First-principles data

We ran RPBE//rev-vdW-DF2 on *N(CH3)2 → *CH3NCH2 + *H on NiAl(100) (Al-terminated) (remark: not checked against measurements) and found that its surface reaction energy ΔE, each adsorbate in its own cell is -0.38 eV.
We ran r²SCAN+rVV10 on an isolated slab of 7 cation layers cleaved from bulk α-Al2O3 (corundum, R-3c) along the (0001) plane (hkl in the 4.8 × 4.8 × 13.0 Å setting, 2×2 supercell, unpassivated, 2 Ca-substituted Al sites and 1 O vacancy per 78 Å² cell, dopants in the second cation layer) (remark: not checked against measurements) and found that its mean Ca ECoN is 4.4, its mean Ca–ligand bond length is 2.274 angstrom, its average Bader charge of Ca is 1.60 e, its min. Ca–Ca pair distance is 4.54 angstrom, its smallest separation between calcium and a vacant oxygen site is 1.30 angstrom and its average change in bond vectors far from the dopants is 0.01 angstrom.
When the reaction [Ir(H2O)6]³⁺ + C3H3N2⁻ ⇌ [Ir(C3H4N2)(OH)(H2O)4]²⁺ + H2O in aqueous solution (ligand, in any protonation state: pyrazole) is calculated with r²SCAN-D4/SMD//B3LYP-D4 with no outer waters (remark: the same calculation in ωB97M-V/SMD missed its lab check; the method's mean absolute error on like measurements is 10.1 log units), the log K for binding at 25 °C is 36.4.
When a (110)-oriented surface of barium zirconium oxide (BaZrO3) (#221) (cubic perovskite structure, 17.8 Å slab, relaxed in the 1×1 cell, a cut that shares one atomic plane's atoms between the two sides, with O outermost on both sides, for the O atom 0.95 Å below the outermost atom) is calculated with r²SCAN, the atomic displacement along the outward surface normal from the bulk-truncated position is 0.08 angstrom, the magnitude of the lateral shift from the unrelaxed bulk position is 0.19 angstrom, the Bader charge is -1.41 e and the shortest oxygen-zirconium distance is 2.141 angstrom.